{"formula": "tetragonal Sr5Te4Se", "sg": "I4/mmm", "xc": "r2SCAN+rVV10", "average self-force constant of Sr [N/m]": 66, "average self-force constant of Te [N/m]": 72, "average self-force constant of Se [N/m]": 52}
{"formula": "MgVO3", "sg": "Cmcm", "case": "O 1s core level", "xc": "r2SCAN+U", "core-electron binding energy (CEBE) measured from the VB top [eV]": 529.86}
{"formula": "monoclinic Cd(OH)2", "xc": "DFT (r2SCAN)", "max. longitudinal piezo coefficient e [C/m²]": 0.72, "highest longitudinal piezoelectric charge constant d [pC/N]": 17.2, "maximum shear piezoelectric charge constant [pC/N]": 41.9, "absolute hydrostatic piezoelectric constant dh [pC/N]": 5.9, "longitudinal piezoelectric g constant maximised over direction [mV m/N]": 218, "maximum thickness-mode electromechanical coupling coefficient k_t² [%]": 7.3}
{"formula": "rhombohedral BiInSe2", "sg": "R3m", "case": "hole carriers", "xc": "HSE06 + SOC", "thermoelectric power at 300 K and a carrier density of 1e+18 cm⁻³ [μV/K]": 290, "thermoelectric power at 300 K and a carrier density of 1e+19 cm⁻³ [μV/K]": 130, "thermoelectric power at 300 K and a carrier density of 1e+20 cm⁻³ [μV/K]": 104, "thermoelectric power at 300 K and a carrier density of 1e+21 cm⁻³ [μV/K]": 42}
{"formula": "hexagonal Er3NiGaS7", "sg": "P6_3", "case": "at 300 K", "xc": "DFT (r2SCAN)", "median MFP of heat-carrying phonons [nm]": 39, "median velocity of the phonons responsible for heat conduction [km/s]": 2.2, "thermal-conductivity-weighted median phonon lifetime [ps]": 14}
{"formula": "monoclinic HfZrS6", "sg": "Pm", "case": "at 300 K", "xc": "r2SCAN+rVV10", "median group velocity of heat-carrying phonons along the direction of highest thermal conductivity [km/s]": 2.7, "τ_median of heat carriers along the axis of largest κ [ps]": 27}
{"formula": "CaGa2As2O7", "sg": "R32", "xc": "DFT (r2SCAN)", "electron Fröhlich parameter αe": 5.36, "electron polaron binding energy Ep [meV]": 276, "mean energy of the longitudinal polar phonons [meV]": 47}
{"formula": "monoclinic Ba2LaNbO6", "sg": "C2/m", "case": "O 1s core level, reference: IrO2, in space group 136", "xc": "DFT (r2SCAN)", "core-electron binding energy (CEBE) measured from the VB top [eV]": 527.36, "XPS chemical shift [eV]": -2.64, "ΔBE (initial-state contribution) [eV]": -3.87, "BE shift due to core-hole screening [eV]": 1.23}